Compound  Space group  Theory  Formation energy [eV/atom]
Cs₂RaBr₄  I4̄2d  r2SCAN+rVV10  -2.24
Ac3AgCo2O9  Cc  r2SCAN+U  -2.34
CsK₃Br₄  Cmmm  r2SCAN+rVV10  -1.97
MnPd₂Au  Fm3̄m  DFT-r2SCAN  -0.34
LiTlPaCl₆  P3̄1c  r2SCAN+rVV10  -2.01
La₂CoInBi  P4/mmm  r2SCAN+rVV10  -0.63
Rb2PbBr6  Fm-3m  r2SCAN+rVV10  -1.25
RbCeTeCl₂  Cmcm  r2SCAN+rVV10  -2.20
Li₂MgVF₆  R3  r2SCAN+U  -3.31
ZrRhSi  P21/m  DFT-r2SCAN  -1.14
RbYHgO₃  P2₁/m  DFT-r2SCAN  -2.15
Cs5TaO4Cl2  Amm2  r2SCAN+rVV10  -2.37